Computed values

- CsGdZnTe3 [Cmcm]: DFT (PBE) crystallographic density Dx 5.35 g/cm³, energy above the lowest-energy combination of other phases -25 meV/atom, cohesive energy 3.25 eV atom⁻¹ [observed: density = 5.679 g/cm³ (orthorhombic, 153 K, calculated from X-ray cell)]
- Al1 Li1 Sb2 Sr1 [P3m1]: r²SCAN+rVV10 crystallographic density Dx 4.37 g/cm³, energy above the lowest-energy combination of other phases 41 meV/atom, cohesive energy 3.34 eV atom⁻¹
- Ga4 Li1 Ni1 Pt1 [P4/mmm]: DFT (PBE) crystallographic density Dx 8.56 g/cm³, energy above the lowest-energy combination of other phases -16 meV/atom, cohesive energy 3.72 eV atom⁻¹, total DOS at the Fermi energy 0.35 per eV per atom
- BeSbF5 [Pnma]: r²SCAN+rVV10 crystallographic density Dx 3.57 g/cm³, energy above the lowest-energy combination of other phases 59 meV/atom, cohesive energy 4.47 eV atom⁻¹
- Co2 Ir3 Pd3 [P-3m1]: r2SCAN meta-GGA crystallographic density Dx 15.26 g/cm³, cohesive energy 5.37 eV atom⁻¹, total DOS at the Fermi energy 0.832 per eV per atom
- FeI3 [R-3]: r²SCAN+U+rVV10 crystallographic density Dx 5.14 g/cm³, energy above the lowest-energy combination of other phases 60 meV/atom
- Fe2CrO4 [Imma]: r²SCAN+U crystallographic density Dx 5.02 g/cm³
- Co3O3(PO4) [R3m]: r²SCAN+U crystallographic density Dx 4.34 g/cm³, energy above the lowest-energy combination of other phases 64 meV/atom
- Fe1 H5 Mg1 Sr1 [I4/mmm]: r2SCAN meta-GGA crystallographic density Dx 3.58 g/cm³, energy above the lowest-energy combination of other phases 99 meV/atom, cohesive energy 2.84 eV atom⁻¹
- MnCoAl2 [I4/mmm]: DFT (PBE) crystallographic density Dx 5.58 g/cm³, energy above the lowest-energy combination of other phases 69 meV/atom, cohesive energy 4.30 eV atom⁻¹, total DOS at the Fermi energy 0.66 per eV per atom
- Fe1 H2 O4 Sc1 [P2₁]: r2SCAN meta-GGA crystallographic density Dx 3.90 g/cm³, energy above the lowest-energy combination of other phases 29 meV/atom, cohesive energy 5.20 eV atom⁻¹
- Cl6 Cr1 Cs2 Pb1 [I4/m]: r²SCAN+rVV10 crystallographic density Dx 4.09 g/cm³, energy above the lowest-energy combination of other phases 22 meV/atom, cohesive energy 3.47 eV atom⁻¹
- CsRb4F5 [C2/m]: r2SCAN meta-GGA crystallographic density Dx 3.69 g/cm³, energy above the lowest-energy combination of other phases 44 meV/atom, cohesive energy 3.63 eV atom⁻¹
- Hg6 Si2 Sm7 [I4/mmm]: r2SCAN meta-GGA crystallographic density Dx 9.70 g/cm³, energy above the lowest-energy combination of other phases 155 meV/atom, total DOS at the Fermi energy 0.68 per eV per atom
- Cs2Te [Pnma]: r2SCAN meta-GGA crystallographic density Dx 4.09 g/cm³, energy above the lowest-energy combination of other phases -166 meV/atom, cohesive energy 2.45 eV atom⁻¹ [observed: density = 4.3 g/cm³ (pycnometric)]
- Be1 N1 S1 Sc1 [P6₃mc]: r²SCAN+rVV10 crystallographic density Dx 3.13 g/cm³, energy above the lowest-energy combination of other phases 135 meV/atom, cohesive energy 5.68 eV atom⁻¹